Computed values

r2SCAN run on (10-11) Ca2GdO3 surface (space group P-3m1, #164) finished: work function = 3.1 eV
r2SCAN run on (01-18) Hf4NbN5 surface (space group R-3m, #166) finished: work function = 3.4 eV